planar-constrained hexagonal h-GaN with 16.7% of the cations replaced by Zn and 16.7% by Si, epitaxial constraint: wurtzite-phase (0001), biaxial strain 0%, single quasirandom configuration, Ga32Zn8Si8N48 by r2SCAN+rVV10 => cell volume normalised by the number of cation sites 21.71 Å^3, c-to-a ratio 1.607, mean in-plane stress (tensile positive) -15.4 GPa
Zn/Sn co-substituted wurtzite GaN with cation-site fractions of 12.5% Zn and 12.5% Sn, zero stress, single Ga36Zn6Sn6N48 SQS, lowest-energy unconstrained switching path found, 48 f.u. reversed by r2SCAN+rVV10 => V‡ per cation site 24.23 Å^3, lattice parameter ratio c/a of the transition-state structure 1.644, computed energy band gap (at the transition state) 0.76 eV
In/Y co-doped rocksalt AlN with 12.5% In and 12.5% Y on the cation sites, fully relaxed, single Al36In6Y6N48 SQS by r2SCAN+rVV10 => cell volume normalised by the number of cation sites 19.43 Å^3
tetragonal (P42/nmc) HfO2 with Lu on 6.25% of the cation sites and compensating vacancies on 1.56% of the O sites, clamped to the polar phase's (111) plane at +2% biaxial strain, in its own lowest orientation, one quasi-random Hf30Lu2O63 cell by r2SCAN+rVV10 (remark: the tetragonal cell is distorted, and is tetragonal only on average) => cell volume normalised by the number of cation sites 33.63 Å^3, mean in-plane stress (tensile positive) 2.3 GPa
zincblende ZnO with 16.7% Ca cation substitution, fully relaxed, single Zn40Ca8O48 SQS by r2SCAN+rVV10 => cell volume normalised by the number of cation sites 24.88 Å^3
sphalerite-structure AlN:(B,Gd) with 12.5 at.% B and 12.5 at.% Gd relative to all cations, fully relaxed, single Al36B6Gd6N48 SQS by r2SCAN+rVV10 => cell volume normalised by the number of cation sites 21.55 Å^3
polar orthorhombic Hf0.5Zr0.5O2 (space group 29) with cation-site Lu at 6.25% and compensating O vacancies on 1.56% of the O sublattice, (111) epitaxial film, -2% biaxial strain, alloy modeled by one Hf15Zr15Lu2O63 SQS, polarization reversal of 32 formula units along the lowest path found without constraints by r2SCAN+rVV10 => V‡ per cation site 33.19 Å^3, computed energy band gap (at the transition state) 3.83 eV
polar orthorhombic HfO2 (space group 29) with cation-site Sc at 6.25% and compensating O vacancies on 1.56% of the O sublattice, Hf30Sc2O63 SQS (one configuration), (111) film strained biaxially by -1%, collective polarization reversal, anions crossing the cation planes, Pbcm-mediated by r2SCAN+rVV10 => V‡ per cation site 32.27 Å^3, computed energy band gap (at the transition state) 3.78 eV